{"compound": "2H-molybdenum(IV) telluride", "system": "substitutional Sn impurity at the Mo site (SnMo)", "method": "r²SCAN+rVV10 with HSE06 band edges", "remark": "a charge may not be stable", "lowest stable net charge [e]": -2}
{"compound": "3R-moly disulfide", "space_group": "#160", "system": "substitutional Sr impurity at the Mo site (SrMo)", "method": "HSE06", "remark": "a further charge may be stable; a charge may not be stable", "lowest stable net charge [e]": -2}